Simulation summary

Within r2SCAN meta-GGA, a Zn atom (bonded to 4 O; 3.81 Å from the defect) at an O vacancy (charge +2; the missing O was bonded to 2 Ga and 1 Zn; nearest metals Ga at 2.0 Å, Zn at 2.5 Å, Zn at 3.1 Å, Ga at 3.2 Å and Zn at 3.4 Å) in a-InGaZnO (In:Ga:Zn = 1:3:6) (remark: not checked against measurements; a learned potential made the glass; includes a lasting rearrangement of the glass; without the cell's charged background, about 0.2 eV higher per unit of positive charge; with the core hole its sign may differ) is found to have an initial-state contribution to the Zn 1s binding energy shift from the average over Zn atoms in the defect-free film of 0.20 eV and a Zn 1s binding energy shift without final-state effects, relative to the same atom in the absence of the defect of 0.42 eV.
a single palladium atom on the (100) face of rhodium was studied in r²SCAN+rVV10 (remark: the program warned about an electronic state), where its adatom–Rh bond length (shortest) at the lowest-barrier diffusion transition state equals 2.47 Å, its saddle-point height over the outermost atom of the clean surface, lowest-energy hopping path equals 2.00 Å, its Bader charge at the transition state for the most favourable hop equals -0.04 e and its abs(m_s) of the adatom from Hirshfeld partitioning, saddle point of the lowest-barrier hop equals 0.00 μ_B.